Cd3Dy (Cmcm) was studied in r²SCAN, where its bulk modulus B0 equals 64 GPa. Within r2SCAN+rVV10, Cu2GeSe4Tl2 (Ibam) is found to have a bulk modulus B0 of 38 GPa. Sn3Sr5 (I4/mcm) was studied in r²SCAN, where its bulk modulus B0 equals 29 GPa. Within r2SCAN+rVV10, As7Bi24OsS48 (P1) is found to have a bulk modulus B0 of 27 GPa.